Computed values

* low-density non-crystalline InGaZnO4 (mass density 5.53 g/cm³), O atom (bonded to 2 In and 1 Zn at 2.03 to 2.07 Å), quenched sample no. 4, free of defects: HSE06 on r2SCAN geometries (remark: such values missed their lab check; a learned potential made the glass) nuclear quadrupole coupling constant C_Q of ¹⁷O 5.25 MHz